Formula	Symmetry	Functional	Result
Ba4SiGeTe8	Pm	HSE	mean interatomic distance between silicon and its 4 nearest neighbouring atoms 2.503 angstrom; mean interatomic distance between germanium and its 4 nearest neighbouring atoms 2.571 angstrom
Si3GeO8	P1	r²SCAN	mean interatomic distance between silicon and its 4 nearest neighbouring atoms 1.614 angstrom